Calculated properties

Compound & Symmetry & Case & Method & Largest atomic magnetic moment from PBEsol+U+V [μ_B] \\
\hline
Zn2FeO3 & Cmc21 & element: Fe & PBEsol+U+V (U and V by linear response) & 3.30 \\
MnPaF₇ & Imma, No. 74 & element: Mn & PBEsol+U+V (U and V by linear response) & 4.10 \\
NiCN₂ (nickel carbodiimide) & P6₃/mmc, No. 194 & element: Ni & PBEsol+U+V (U and V by linear response) & 1.63 \\
Fe5V3O12 & C2 & element: V & PBEsol+U+V (U and V by linear response) & 3.83 \\
CoMnF₄ & Cmmm, No. 65 & element: Mn & PBEsol+U+V (U and V by linear response) & 4.23 \\
LiNiWCl6 & P2221 & element: W & PBEsol+U+V (U and V by linear response) & 1.70 \\
V₂SbO₆ & P4₂/mnm, No. 136 & element: V & PBEsol+U+V (U and V by linear response) & 1.53 \\
orthorhombic lanthanum ferrite & Pnma, No. 62 & element: Fe & PBEsol+U+V (U and V by linear response) & 3.88 \\
TlFe(SO₄)₂ & C2/m, No. 12 & - & PBEsol+U+V (U and V by linear response) & 3.99 \\
RbFeAl2F9 & Cmmm & element: Fe & PBEsol+U+V (U and V by linear response) & 3.30 \\
CoAs₂O₆ & P3̄1m, No. 162 & - & PBEsol+U+V (U and V by linear response) & 2.68 \\
Mo₃O₃Cl₁₁ & P1, No. 1 & element: Mo & PBEsol+U+V (U and V by linear response) & 0.37 \\
BaMn(CO₃)₂ (barium manganese carbonate) & R3̄, No. 148 & - & PBEsol+U+V (U and V by linear response) & 4.27 \\
CoSiF₆ (cobalt(II) hexafluorosilicate) & P312, No. 149 & - & PBEsol+U+V (U and V by linear response) & 2.66 \\
FeO & C2/c & element: Fe & PBEsol+U+V (U and V by linear response) & 3.38 \\
Rb₂CoF₆ & Fm3̄m, No. 225 & element: Co & PBEsol+U+V (U and V by linear response) & 0.87 \\
K2NiBr3Cl & Immm & element: Ni & PBEsol+U+V (U and V by linear response) & 1.60 \\
ScWO4 & Pnc2 & element: W & PBEsol+U+V (U and V by linear response) & 0.37 \\
MnFeO₂(OH)₂ & Cc, No. 9 & element: Mn & PBEsol+U+V (U and V by linear response) & 3.86 \\
LiFeP2O7 & C2 & - & PBEsol+U+V (U and V by linear response) & 3.97 \\
FeB₂O₄ & P1̄, No. 2 & element: Fe & PBEsol+U+V (U and V by linear response) & 3.47 \\
Li4Mn3O8 & F222 & element: Mn & PBEsol+U+V (U and V by linear response) & 2.79 \\
NaAgFe₂O₄ & P3̄m1, No. 164 & element: Fe & PBEsol+U+V (U and V by linear response) & 3.95 \\
BeMnCl₄ & Pc, No. 7 & element: Mn & PBEsol+U+V (U and V by linear response) & 4.38 \\